Computed values

| formula | symmetry | method | energy of mixing from La3Li3Bi4 and La3Li3Sb4 in the I-43d structure [meV/atom] |
|---|---|---|---|
| La3Li3Bi3Sb | Cc | PBEsol | 1.611 |